DFT results

With DFT-r2SCAN, we obtain for Al2 C1 Nb3 (space group P4_132) a small-sphere absorption in water over the 400–700 nm range of 12 μm²/μm³ and a small-sphere absorption in water over the 700–1350 nm range of 3.8 μm²/μm³.